Computed values

r2SCAN-D4/SMD//B3LYP-D4 run on aqueous-phase oxidation of GeH3-SiH3 (a model cluster for SiGe) with H2SO5 at the Ge-Si bond, one-step oxidation by 1 molar preassociated etchant with 3 added explicit waters (remark: this method missed its lab check; another saddle is lower in this method; ωB97M-V's barriers for Ge and SiGe are far above those from measured etch rates) finished: free energy of activation ΔG_act (25 °C, max. rise from reactants or any prior minimum) = 87.9 kJ/mol, log10 of the pseudo-first-order Eyring rate constant per bond in s⁻¹ at 25 °C and 1 mol/L preassociated etchant = -2.6
r2SCAN-D4/SMD//B3LYP-D4 run on reaction SiF3-SiH2PH2 + HF2⁻ in water that cleaves the Si-Si bond (cluster model of P-doped silicon), extra explicit waters: 3, etchant: 1 M, mechanism: associative (remark: this method missed its lab check) finished: free energy of activation ΔG_act (25 °C, max. rise from reactants or any prior minimum) = 48.8 kJ/mol, log10 of the reaction rate per bond in 1/s from the Eyring equation at 25 °C with 1 M etchant = 4.2
LC-ωPBE-D3(BJ)/SMD//B3LYP-D4 run on H3PO4-assisted hydrolysis of the Si-H bond in Si(GeH3)3-H, a SiGe cluster model, in water, with 3 extra water molecules treated explicitly, 1 mol L⁻¹ etchant, direct pathway involving no adduct (remark: this method missed its lab check) finished: free energy of activation ΔG_act (25 °C, max. rise from reactants or any prior minimum) = 142.7 kJ/mol, log10 of the reaction rate per bond in 1/s from the Eyring equation at 25 °C with 1 M etchant = -12.2
DLPNO-CCSD(T)/CBS//B3LYP-D4 plus ωB97M-V/SMD solvation run on HF2⁻-induced Si–Si cleavage of Si(SiH3)(OH)2-SiH3 in water (cluster model for Si), with 1 more explicit water and 1 M etchant, adduct-forming associative path (remark: this method missed its lab check; with so few waters the barrier may be far off) finished: free energy of activation ΔG_act (25 °C, max. rise from reactants or any prior minimum) = 57.2 kJ/mol, log10 of the reaction rate per bond in 1/s from the Eyring equation at 25 °C with 1 M etchant = 2.8
ωB97M-V/SMD//B3LYP-D4 run on the aqueous cleavage of the Hf-N bond of HfF3-NH2 (a cluster model of the oxidised surface of a nitride of Hf) by F⁻, 3 further explicit waters, etchant at 1 mol/L, a path on which the metal first binds the new group (remark: this method missed its lab check; the metal has fewer neighbors than in many solids, so may react far more easily than its film; the metal may hold too few waters; ωB97M-V's barriers on metals are below measured ones) finished: free energy of activation ΔG_act (25 °C, max. rise from reactants or any prior minimum) = 48.9 kJ/mol, log10 of the reaction rate per bond in 1/s from the Eyring equation at 25 °C with 1 M etchant = 4.2
ωB97M-V/C-PCM//B3LYP-D4 run on the aqueous cleavage of the W-O bond of WO2(OH)-OWO2OH (a cluster model of WO3) by F⁻, 6 further explicit waters, etchant at 1 mol/L, a path on which the metal first binds the new group (remark: this method missed its lab check; the metal has fewer neighbors than in many solids, so may react far more easily than its film; the metal may hold too few waters; ωB97M-V's barriers on metals are below measured ones; forms with a further bridge, which can be much lower, were left out) finished: free energy of activation ΔG_act (25 °C, max. rise from reactants or any prior minimum) = 42.1 kJ/mol, log10 of the reaction rate per bond in 1/s from the Eyring equation at 25 °C with 1 M etchant = 5.4
LC-ωPBE-D3(BJ)/SMD//B3LYP-D4 run on acid-assisted Si–F hydrolysis of Si(OH)3-F in water (acid: H3O⁺), without additional explicit water molecules, etchant 1 mol L⁻¹, associative route (remark: this method missed its lab check; with so few waters the barrier may be far off) finished: free energy of activation ΔG_act (25 °C, max. rise from reactants or any prior minimum) = 136.3 kJ/mol, log10 of the reaction rate per bond in 1/s from the Eyring equation at 25 °C with 1 M etchant = -11.1
ωB97M-V/C-PCM//B3LYP-D4 run on In–As bond cleavage in In(OH)2(H2O)-AsH2 (a cluster model of InAs) by HF in aqueous solution, no further explicit waters, etchant at 1 mol/L, a second alternative to the lowest path found, a path on which the metal first binds the new group (remark: this method missed its lab check; the metal has fewer neighbors than in many solids, so may react far more easily than its film; the metal may hold too few waters; ωB97M-V's barriers on metals are below measured ones) finished: free energy of activation ΔG_act (25 °C, max. rise from reactants or any prior minimum) = 152.8 kJ/mol
ωB97M-V/SMD//B3LYP-D4 run on cleavage of the Hf–O bond by aqueous F⁻ in the HfF3-OHf(OH)3 cluster model of HfO2, 3 additional explicit H₂O, etchant at 1 mol L⁻¹, path starting with binding of the new group at the metal center (remark: this method missed its lab check; the metal has fewer neighbors than in many solids, so may react far more easily than its film; the metal may hold too few waters; ωB97M-V's barriers on metals are below measured ones; forms with a further bridge, which can be much lower, were left out) finished: free energy of activation ΔG_act (25 °C, max. rise from reactants or any prior minimum) = 71.9 kJ/mol, log10 of the reaction rate per bond in 1/s from the Eyring equation at 25 °C with 1 M etchant = 0.2
ωB97M-V/SMD//B3LYP-D4 run on the aqueous cleavage of the Si-Ge bond of SiH(GeH3)(SiH3)-GeH3 (a cluster model of SiGe) by OH⁻, 3 further explicit waters, etchant at 1 mol/L, associative path (remark: this method missed its lab check; ωB97M-V's barriers for Ge and SiGe are far above those from measured etch rates) finished: free energy of activation ΔG_act (25 °C, max. rise from reactants or any prior minimum) = 51.9 kJ/mol, log10 of the reaction rate per bond in 1/s from the Eyring equation at 25 °C with 1 M etchant = 3.7, per-bond log_10(k_TST/L mol⁻¹ s⁻¹) at 25 °C in the dilute limit = 3.7
LC-ωPBE-D3(BJ)/SMD//B3LYP-D4 run on the aqueous cleavage of the Si-O bond of Si(OH)2-O in the ring Si(OH)2O(SiH2O)4 (a cluster model of SiO2) by two HF, 3 further explicit waters, etchant at 1 mol/L, its parts already together, associative path (remark: this method missed its lab check) finished: free energy of activation ΔG_act (25 °C, max. rise from reactants or any prior minimum) = 53.4 kJ/mol, log10 of the pseudo-first-order Eyring rate constant per bond in s⁻¹ at 25 °C and 1 mol/L preassociated etchant = 3.4
PBE0-D3(BJ)/SMD//B3LYP-D4 run on the aqueous cleavage of the Si-C bond of Si(OH)2F-CH2SiH3 (a cluster model of SiC or SiCO) by two HF, 3 further explicit waters, etchant at 1 mol/L, its parts already together, an alternative to the lowest path found, associative path (remark: this method missed its lab check) finished: free energy of activation ΔG_act (25 °C, max. rise from reactants or any prior minimum) = 152.0 kJ/mol